Co9Al7(111) in Pm-3m by DFT-r2SCAN => surface formation energy 2.58 J/m^2
MgCd2PI3 in Pm by r2SCAN+rVV10 => compression modulus 22 GPa